Computed values

| compound | space group | system | functional | remark | spin population summed over all H atoms [electrons] | spin population summed over all Hf atoms [electrons] | spin population summed over all In atoms [electrons] | spin population summed over all O atoms [electrons] |
|---|---|---|---|---|---|---|---|---|
| monoclinic HfO<sub>2</sub> | P2<sub>1</sub>/c, no. 14 | indium on the hafnium site next to an interstitial hydrogen atom, charge -1, spin 1/2, about C1 symmetry | DD-PBE0 on HSE06 geometries | this charge is never the stable one | 0.01 | 0.63 | 0.00 | 0.36 |